DFT results

According to HSE06, a neutral Al vacancy defect (next to 12 Al) in Al6Ti in C2/m (56-atom host supercell) has an electronic density of states near the Fermi level (within about 0.4 eV) of 0.474 states/eV per atom.
At the vdW-DF-cx level, a slab cut parallel to the (001) plane of CrP4 (roughly 11 Å in thickness, outermost P sites occupied by As) shows a workfunction of 5.0 eV.
According to r2SCAN, the (110) Zn5Cu4 surface in I4/mmm (11.2 Å thick film) has a surface energy per unit area of 1.3 J/m2.
At the r2SCAN-L level, the (10-11) Sn4AgAu2 surface in R-3m (11.6 Å thick film) shows an electronic density of states near the Fermi level (within about 0.2 eV) of 0.435 states/eV per atom.
According to HSE06, substitutional Ag on the In site (site 2 of 2) in super-Cmcm InSb (1 in every 12 substituted) (remark: doubtful: it includes the strain energy of another functional's geometry) has a ΔE_sub of 0.5 eV.
At the MS-PBEl level, a neutral La vacancy (14-fold site) in La5Zn2Sn in I4/mcm (32-atom cell) shows an electronic density of states near the Fermi level (within about 0.4 eV) of 1.211 states/eV per atom.
According to HSE06, substitutional Te on the As site in a sheet of AsP3 (1 in every 12 substituted) has a ΔE_sub of 1.3 eV.
According to MACE-MPA-0 (machine-learned potential), the (001) BiLaO4 surface in C2/c (4.1 Å thick film) has a surface energy per unit area of 0.6 J/m2.